{"compound": "Ru4Zr2ScEr", "space_group": "P4/mmm", "method": "r2SCAN meta-GGA", "crystal density [g/cm³]": 9.53, "decomposition energy (negative if stable) [meV per atom]": 4, "DOS(EF) [per eV per atom]": 0.36}